First-principles data

gallium zinc oxide (amorphous, 1 Ga per 5 Zn), O atom (bonded to 4 Zn at 1.84 to 2.08 Å), no defects, quench #2; r2SCAN (remark: such values missed their lab check; a learned potential made the glass); quadrupole coupling C_Q of ¹⁷O: 1.48 MHz; field-gradient asymmetry η: 0.60
InGaZnO4 (amorphous), O atom (bonded to 2 In and 1 Ga; 3.45 Å from the defect) at an O vacancy holding one H (charge -1; as H on metal; the missing O was bonded to 2 In and 1 Zn; nearest metals In at 1.9 Å, Zn at 2.2 Å, In at 2.2 Å, Ga at 3.3 Å and Ga at 3.6 Å); LAK on r2SCAN geometries (remark: such values missed their lab check; a learned potential made the glass; it may ionize in a larger cell; metals trap two of the electrons, and in HSE06 such forms are almost never as stable as charge +1; includes a lasting rearrangement of the glass); quadrupole coupling C_Q of ¹⁷O: 4.93 MHz
amorphous In-Ga-Zn oxide (In:Ga:Zn = 2:1:1), O atom (bonded to 4 In at 2.08 to 2.60 Å), defect-free, quenched sample 7; HSE06 on r2SCAN geometries (remark: such values missed their lab check; a learned potential made the glass); quadrupole coupling C_Q of ¹⁷O: 3.87 MHz
amorphous In-Zn oxide (In:Zn = 5:1), O atom (bonded to 3 In and 1 Zn; 2.78 Å from the defect) at an O vacancy (charge 0; the missing O was bonded to 3 In and 1 Zn; nearest metals In at 1.8 Å, Zn at 2.4 Å, In at 2.6 Å, In at 2.7 Å and In at 3.0 Å); HSE06 on r2SCAN geometries (remark: such values missed their lab check; a learned potential made the glass; it may ionize in a larger cell); quadrupole coupling C_Q of ¹⁷O: 4.13 MHz
gallium zinc oxide (amorphous, 5 Ga per 1 Zn), O atom (bonded to 3 Ga at 1.81 to 1.93 Å), no defects, quench #1; r2SCAN with semicore states (remark: such values missed their lab check; a learned potential made the glass); quadrupole coupling C_Q of ¹⁷O: 5.89 MHz
amorphous In-Ga-Zn oxide (In:Ga:Zn = 1:3:2), O atom (bonded to 1 In, 1 Ga and 1 Zn; 3.24 Å from the defect) at an O vacancy (charge +2; the missing O was bonded to 1 In and 2 Ga; nearest metals Ga at 2.3 Å, In at 2.3 Å, Ga at 2.8 Å, Ga at 3.2 Å and Ga at 3.2 Å); LAK on r2SCAN geometries (remark: such values missed their lab check; a learned potential made the glass); quadrupole coupling C_Q of ¹⁷O: 5.68 MHz
a-In–Ga–Zn–O with cation ratio In:Ga:Zn = 4:2:3, O atom (bonded to 1 In, 1 Ga and 2 Zn; 2.99 Å from the defect) at an O vacancy (charge 0; the missing O was bonded to 2 In and 1 Ga; nearest metals Ga at 1.4 Å, In at 1.8 Å, In at 2.3 Å, Zn at 2.7 Å and Zn at 3.4 Å); HSE06 on r2SCAN geometries (remark: such values missed their lab check; a learned potential made the glass; the sign means little, as η is near 1); quadrupole coupling C_Q of ¹⁷O: -4.15 MHz
indium gallium oxide (amorphous, 1 In per 1 Ga), O atom (bonded to 3 In and 1 Ga at 2.12 to 2.22 Å), no defects, quench #3; LAK on r2SCAN geometries (remark: such values missed their lab check; a learned potential made the glass); quadrupole coupling C_Q of ¹⁷O: 3.02 MHz
a-In–Ga–Zn–O with cation ratio In:Ga:Zn = 2:2:1, O atom (bonded to 2 In and 1 Ga; 3.49 Å from the defect) at interstitial H (charge -1; as H on metal; nearest metals In at 1.7 Å, In at 3.1 Å, In at 3.2 Å, Ga at 3.4 Å and Ga at 3.5 Å); LAK on r2SCAN geometries (remark: such values missed their lab check; a learned potential made the glass; usually not the lowest form at this charge; includes a lasting rearrangement of the glass); quadrupole coupling C_Q of ¹⁷O: 5.09 MHz
amorphous Ga2O3, O atom (bonded to 3 Ga; 3.12 Å from the defect) at an O vacancy holding one H (charge +1; as H on metal; the missing O was bonded to 4 Ga; nearest metals Ga at 1.8 Å, Ga at 2.1 Å, Ga at 2.2 Å, Ga at 2.3 Å and Ga at 3.4 Å); r2SCAN (remark: such values missed their lab check; a learned potential made the glass); quadrupole coupling C_Q of ¹⁷O: 5.08 MHz; field-gradient asymmetry η: 0.12
a-In–Ga–Zn–O with cation ratio In:Ga:Zn = 3:1:2, O atom (bonded to 2 In, 1 Ga and 1 Zn; 2.75 Å from the defect) at interstitial H (charge +1; as a hydroxyl; nearest metals Ga at 2.7 Å, In at 2.8 Å, In at 2.8 Å, In at 2.8 Å and Zn at 2.9 Å); HSE06 on r2SCAN geometries (remark: such values missed their lab check; a learned potential made the glass; includes a lasting rearrangement of the glass); quadrupole coupling C_Q of ¹⁷O: 3.30 MHz
amorphous In-Ga-Zn oxide (In:Ga:Zn = 5:1:6), O atom (bonded to 1 In and 2 Zn at 1.89 to 2.03 Å), defect-free, quenched sample 4; HSE06 on r2SCAN geometries (remark: such values missed their lab check; a learned potential made the glass); quadrupole coupling C_Q of ¹⁷O: 4.73 MHz